Formula & Space group & System & Functional & Calculated bandgap energy [eV] \\
\hline
BaAlGeH & P3m1 & -1% biaxial strain in the (0001) plane & HSE06@PBE & 1.25 \\